gaseous Ta(NtBu)(NMe2)⁺ (doublet, cation of: (tert-butylimido)(dimethylamido)tantalum) was studied in ωB97X-D3(BJ), where its E_ZPE equals 5.724 eV.